Computed values

Crystal & Symmetry & System & Theory & Remark & Energy of formation [eV/atom] \\
\hline
TiTaZnC & R3m & - & DFT-r2SCAN & - & -0.55 \\
GeTe$_{2}$ & P6$_{3}$mc & - & rVV10 & - & 0.05 \\
SrCu$_{2}$Al$_{9}$ & P6/mmm & - & DFT-HSE06 & doubtful: it includes the strain energy of another functional's geometry & -0.11 \\
Zn₃STeSe & #9 & - & DFT-r2SCAN & - & -0.77 \\
KLiSO$_{4}$ & F$\bar{4}$3m & - & MACE-MPA-0 (machine-learned potential) & - & -2.02 \\
Na$_{2}$SnTeO$_{6}$ & R3 & - & DFT-PBEsol & - & -1.58 \\
BiSbSe$_{2}$Te & P2$_{1}$/m & - & rVV10 & - & -0.24 \\
Hf2ZnN & P63/mmc & - & WC & doubtful: it includes the strain energy of another functional's geometry & -1.14 \\
TiCd2 & P4/nmm & - & PET-MAD-S 1.6 (machine-learned potential) & - & -0.04 \\
Ba$_{2}$HfS$_{2}$Te$_{2}$ & I4/mmm & - & AM05 & doubtful: it includes the strain energy of another functional's geometry & -1.82 \\
K$_{2}$SeI$_{4}$ & I4/mmm & - & DFT (LDA) & - & -1.13 \\
Sc$_{4}$GaAs$_{5}$ & Imm2 & - & PET-OMat-S (machine-learned potential) & - & -0.73 \\
TaAgPtZn & I$\bar{4}$m2 & - & DFT-r2SCAN & - & -0.17 \\
In$_{4}$P$_{3}$Sb & Pmm2 & - & DFT-r2SCAN & - & -0.31 \\
Zr$_{4}$Si$_{7}$Ge & Cm & - & PET-MAD-S 1.6 (machine-learned potential) & - & -0.65 \\
SrH4O2BrCl & Cm & - & vdW-DF-C09 & - & -1.65 \\
Rh$_{3}$P$_{3}$I$_{5}$Cl & P31m & - & r2SCAN+D3(BJ)-ATM+SOC & - & -0.57 \\
Zn2MgO3 & P-3m1 & - & DFT-HSE06 & - & -1.90 \\
Na2Cu2HfTe4 & C2/m & - & DFT (LDA) & doubtful: it includes the strain energy of another functional's geometry & -0.58 \\
Y$_{2}$ZrN$_{3}$ & P$\bar{3}$m1 & - & BLYP & - & -1.77 \\
Sn$_{3}$Si$_{4}$Ge$_{7}$ & R3m & - & DFT-PBEsol & - & 0.08 \\
SrRuNi & Imma & - & DFT-HSE06 & - & 0.23 \\
Au$_{4}$Ag$_{3}$ & I4/mmm & - & SevenNet-l3i5 (machine-learned potential) & - & -0.02 \\
Sr3ZnAl3Si2 & P-62m & - & DFT-PBEsol & - & -0.31 \\
ZrHfRu & I4mm & - & SOGGA & - & -0.43 \\
MoRu$_{4}$Al$_{3}$ & P4/mmm & - & DFT (LDA) & doubtful: it includes the strain energy of another functional's geometry & -0.52 \\
MgHgS$_{2}$ & I4$_{1}$/amd & - & DFT-HSE06 & doubtful: it includes the strain energy of another functional's geometry & -0.74 \\
Nb$_{4}$Pt & Fmmm & - & PET-OMAD-S (machine-learned potential) & - & -0.21 \\
YZrSb & P4/nmm & - & DFT-PBEsol & - & -0.90 \\
Sc$_{3}$N$_{2}$ & R$\bar{3}$m & - & vdW-DF3-opt2 & doubtful: it includes the strain energy of another functional's geometry & -1.74 \\
Nb$_{3}$Ga$_{2}$ & P4/mbm & - & SOGGA & - & -0.43 \\
CaSnS$_{2}$ & P4/nmm & started as P21/m & DFT (LDA) & - & -1.53 \\